compound  symmetry  case  theory  remark  result
NbMoS4  R3m  -  PBE+D3(BJ)  -  mass density 4.970 g/cm^3; average nearest-neighbor distance 2.431 Å; a-axis length 3.228 Å; lattice parameter c 35.23 Å; ⟨d_NN⟩ (Nb site, 6-fold coordination) 2.449 Å
Na2Sn2O5  P4/mmm  -  DFT-PBEsol  doubtful  DOS near E_F (about ±0.2 eV) 0.063 states/eV per atom
MgGeN2  P3m1  -0.75% biaxial strain in the (0001) plane  MACE-MPA-0+D3(BJ) (machine-learned potential)  -  lowest optical-branch frequency at the BZ center (negative for an imaginary mode) 139.3 cm^-1
Ti2V3MoN6  P3m1  -  MACE-MPA-0 (machine-learned potential)  -  formation energy per atom -1.1 eV atom⁻¹
ordered AlAs0.5Sb0.5  Ima2  -  SevenNet-0 (machine-learned potential)  -  V/N 27 A^3/atom
In2Sb2S3Te3  Cm  on the lattice of Bi2Sb2S3Te3  PBE+D3(BJ)  -  average nearest-neighbor distance 2.729 Å; ⟨d_NN⟩ (In site, 6-fold coordination) 2.859 Å
carborundum (SiC)  P6_3/mmc  -  DFT-r2SCAN  -  DOS near E_F (about ±0.2 eV) 0.074 states/eV per atom
BiNbAs2I2  Imm2  -  PET-OMAD-S (machine-learned potential)  -  formation energy per atom -0.2 eV atom⁻¹